{"compound": "VNiSi", "space_group": "Pnma", "system": "[001] axis strained by +2.4%, remaining dimensions unchanged", "method": "DFT (PBEsol)", "mean density of states in a window of roughly ±0.4 eV centred on EF [states/eV per atom]": 0.813, "strain energy per atom [meV/atom]": 6.978, "σ_uniaxial (tensile > 0) [GPa]": 7.748}
{"compound": "Li2CdSTe", "space_group": "P3m1", "method": "DFT-LDA", "calculated band gap [eV]": 1.47}